First-principles data

- Cd$_{2}$PO$_{5}$H (space group P$\bar{1}$): r²SCAN+rVV10 formation energy -1.83 eV per atom